Calculated properties

r2SCAN on HSE06 geometries run on A-La₂O₃, Mn_{La} defect, charge state -1, total spin 5/2, approximate point group C3v finished: sum of La atomic spin populations = 0.04 electrons, sum of Mn atomic spin populations = 4.59 electrons, sum of O atomic spin populations = 0.36 electrons
PBEsol on HSE06 geometries run on ZrSiO₄ in I4₁/amd, (La_{Zr} + N_{O}) complex, defect charge +1, electron spin 1/2, point symmetry ~C1 (remark: a lower, rearranged state exists) finished: sum of La atomic spin populations = 0.02 electrons, sum of N atomic spin populations = 0.57 electrons, sum of O atomic spin populations = 0.38 electrons, sum of Si atomic spin populations = 0.01 electrons, sum of Zr atomic spin populations = 0.01 electrons